Calculations on Fe2CoPd (space group P4/mmm, tetragonal) with vdW-DF-cx yield a DOS near EF (about ±0.2 eV) of 0.762 states/eV per atom, an average electron speed at the Fermi level of 3.242 10⁵ m/s, a spin polarisation of the electronic states near the Fermi level of -61.16 % and a highest spin magnetic moment among all atomic sites of 2.846 Bohr magnetons.